Calculated properties

formula  space group  case  functional  remark  result
Cu2ThTi2O7  C2/m  (001) surface  DFT (r2SCAN)  -  surface energy 1.05 J/m2
rhombohedral TiMgBiLaO6  R3  Li interstitial  r2SCAN, against HSE06's band edges  -  depth of the donor charge transition level from the CBM 0.73 eV; trap depth of the deepest defect level, relative to the nearest band edge 0.73 eV
monoclinic NiBiNaTeO6  P2_1  -  r2SCANh  -  formation energy per atom -1.38 eV atom⁻¹
trigonal Mg10GeTe12  P3  Ag interstitial  DFT (r2SCAN)  in a cell of 23 atoms  change in cell volume induced by one extra silver atom 20.6 Å³
orthorhombic AlLiAs4  F222  -  r2SCAN+rVV10  -  shear modulus μ 21 GPa; elastic modulus (E) 54 GPa
Ti2Os4SnGe  P4/mmm  -  DFT (r2SCAN)  -  magnetic moment 0.00 μB per atom
hexagonal Al3Pd2Y  P6/mmm  -  DFT (r2SCAN)  -  mean atomic volume 17.4 A^3/atom
Ba5Ta4O15  P-3m1  -  hybrid DFT (HSE06)  -  magnetic moment 0.00 μB per atom
tetragonal InCuSiS4  I-4  -  r2SCAN+rVV10  -  volumetric mass density 3.86 g/cm³; decomposition energy (negative if stable) 13 meV per atom; E_coh per atom 4.10 eV atom⁻¹
(010)-oriented orthorhombic GaInS3 surface  Pnnm  -  r2SCAN+rVV10  -  ionisation energy I at the semilocal level 6.97 eV; electron affinity (semilocal DFT) 4.76 eV
trigonal HfGa2TeSe3  P3m1  -  r2SCAN+rVV10  -  volumetric mass density 6.06 g/cm³; decomposition energy (negative if stable) 32 meV per atom; E_coh per atom 4.28 eV atom⁻¹
Rb4BeNb2Te8  P-1  -  r2SCAN+rVV10  -  weighted surface energy of the Wulff shape 0.19 J/m2; area fraction of the dominant facet family in the Wulff shape 29 %; flatness of the Wulff polyhedron 1.13; crystal elongation from the Wulff construction 1.31; equilibrium morphology sphericity 0.87; energy of formation of a 5 nm nanocrystal -0.720 eV atom⁻¹
α-GaLiGeO4  -  H interstitial  the study of a defect (r2SCAN, against HSE06's band edges, with one trapped carrier's self-interaction removed)  -  E_f(defect) at EF = (EV + EC)/2 for the most favorable chemical potentials 0.23 eV
monoclinic Y4C7  P2_1/c  -  DFT (r2SCAN)  -  volumetric mass density 4.59 g/cm³; decomposition energy (negative if stable) -40 meV per atom; E_coh per atom 6.79 eV atom⁻¹
Hf6Sn3C4  P-6m2  (0001) surface  DFT (PBEsol)  -  vacuum work function 5.00 eV
monoclinic Tl2Ge7S8  P2_1/c  -  vdW-DF3-opt2  -  volumetric mass density 5.11 g/cm³; decomposition energy (negative if stable) 34 meV per atom